RPBE//rev-vdW-DF2 predicts that surface decomposition of CH₃C(CH)CH₃* to CH₃C(C)CH₃* + H* on the Si termination of Mo₅Si₃(110) (remark: not checked against measurements) has a ΔE_r (each adsorbed species calculated separately) of -0.21 eV.

ωB97M-V//r2SCAN+rVV10 gives the reaction O-GeCl3* + Sb(SiMe3)3 → O-GeCl2(Sb(SiMe3)2)* + SiMe3Cl (ligand swap with a co-reactant; following O-H* + GeCl4 → O-GeCl3* + HCl; the grafted Ge is bonded to one O of the surface) on hydroxylated α-cristobalite SiO₂(101) with 4.9 single silanols per nm² (1.63 nm² surface cell) (remark: not checked against measurements) a reaction energy from separated reactants to separated products of -1.38 eV, an overall reaction energy at the best site found, separated reactants to separated products of -1.67 eV, a product-complex energy relative to the separated reactants (products adsorbed, not yet desorbed) of -2.08 eV and an E_des of the gaseous product of 0.70 eV.

optB88-vdW//rev-vdW-DF2 gives the reaction Ir(acac)(CO)2* → Ir(CH3C(O)CHC(CH2)O)(CO)2* + H* on Ir(100) (acac: acetylacetonate) (remark: this method puts whole depositions too far uphill) a ΔE_r (each adsorbed species calculated separately) of -0.74 eV.

HSE06-D3(BJ)//r2SCAN+rVV10 gives the ligand transfer F* + SnCl4 → Cl* + SnFCl3, which hands Cl to a top Al atom (originally bonded to 3 O and 3 F) on fluorinated α-Al₂O₃(0001), θ(F) = 15.3 nm⁻² (1.37 nm² surface cell) (remark: not checked against measurements; a surface atom is also pulled from its site) a final-state energy before desorption, relative to the separated reactants of 2.10 eV.